Sm3Hg8 in R-3m / r²SCAN+rVV10 / density: 13.12 g/cc / energy relative to competing phases: 23 meV atom⁻¹ / DOS(EF): 0.38 per eV per atom
Er2CuS in Cmcm / r2SCAN / density: 8.69 g/cc / energy relative to competing phases: -16 meV atom⁻¹ / DOS(EF): 0.45 per eV per atom
CaMgS2 in R-3m / r²SCAN+rVV10 / density: 2.66 g/cc / energy relative to competing phases: 27 meV atom⁻¹ / cohesive energy: 4.61 eV per atom
tin monosulfide (SnS) in Cmc2_1 / r²SCAN+rVV10 / density: 5.07 g/cc / energy relative to competing phases: 7 meV atom⁻¹ / cohesive energy: 3.79 eV per atom; vs lab value: SnS (Pnma): density = 5.08 g/cm³ (288 to 298 K), cohesive energy = 682 kJ/mol (heats of formation)
CuPt2S4 in P2/m / r2SCAN / density: 7.71 g/cc / energy relative to competing phases: -8 meV atom⁻¹ / cohesive energy: 4.31 eV per atom
double perovskite Ca2AlTaO6 / r2SCAN / density: 5.76 g/cc / energy relative to competing phases: -31 meV atom⁻¹ / cohesive energy: 6.64 eV per atom
cubic zirconium vanadate in Pa-3 / r²SCAN+U / density: 2.86 g/cc / energy relative to competing phases: -33 meV atom⁻¹; vs lab value: density = 3.0223 g/cm³ (cubic, ceramic, 300 K, XRD Rietveld refinement)
Sc2Se2S in Fddd / r2SCAN / density: 4.01 g/cc / energy relative to competing phases: 5 meV atom⁻¹ / cohesive energy: 5.25 eV per atom